DFT results

Formula  Case  Functional  In-F distance (bond that the reaction forms) [Å]  In-F Mayer bond order (bond that the reaction forms)
ligand-exchange intermediate for NbF$_{5}$(g) + In(CH$_{3}$)$_{3}$(g) → Nb(CH$_{3}$)F$_{4}$(g) + In(CH$_{3}$)$_{2}$F(g)  total spin 0, having both the existing and the new bonds  ωB97X-D3(BJ)  2.20  0.25